Computed values

Q: What does r²SCAN + SOC give for the rubidium molybdenum selenide RbMo3Se3 (space group P63/m) (remark: The undoped crystal's own electrons and holes change the coefficient by 10 μV/K or more up to 10²⁰ per cm³ at 300 K, up to 10²⁰ at 600 K and up to 10²⁰ at 900 K, and the second set's often at heavier doping and lower temperature too. Those values, of which some even have their sign reversed, hang on the gap, and on giving electrons and holes the same relaxation time. r2SCAN can close a real gap. HSE06 gives these bands no gap)?
A: The thermoelectric power of the undoped crystal at room temperature with density-of-states scattering is -13 μV/K, the thermoelectric power of the undoped crystal at 600 K with density-of-states scattering is -3 μV/K and the thermoelectric power of the undoped crystal at 900 K with density-of-states scattering is 1 μV/K.

Task: estimate the r2SCAN meta-GGA result for Er3O2F5 (space group Pnma).
Answer: frequency of the most intense IR-active phonon 248 cm^-1, integrated intensity of the strongest infrared absorption band 435 km/mol, total infrared intensity 3994 km/mol and ωLO,max 627 cm^-1